First-principles data

| formula | space group | case | theory | remark | result |
|---|---|---|---|---|---|
| HgS<sub>4</sub>SnZn<sub>2</sub> | Pmm2 | - | DFT-PBEsol | - | volume 18.7 Å3/atom |
| Mg<sub>2</sub>O<sub>6</sub>TiZr | C2/m | - | DFT-r2SCAN | without LO-TO splitting | highest Γ-point phonon frequency 797 cm⁻¹ |
| Zn2AsBr | I-42d | - | PET-MAD-S 1.6 (machine-learned potential) | - | volume 25.0 Å3/atom |
| Mg<sub>2</sub>SSe | P-4m2 | (2+2) SL | DFT-r2SCAN | - | volume 24.3 Å3/atom |
| Cl<sub>6</sub>HgMgZn | Cm | - | DFT (LDA) | doubtful | m<sub>h</sub>* (harmonic average over directions) 1.186 m₀ |
| CsInNbTe<sub>4</sub>Tl | I222 | - | DFT-r2SCAN | - | one-third of the trace of the high-frequency dielectric tensor 7.864; static refractive index n(0) averaged over directions 2.804 |
| L12 AgCu<sub>3</sub> | Pm-3m | - | PET-MAD-S 1.6 (machine-learned potential) | without LO-TO splitting | highest Γ-point phonon frequency 218 cm⁻¹ |
| RbSnSb | R3m | - | PBEsol+D3(BJ) | - | formation energy -0.34 eV/atom |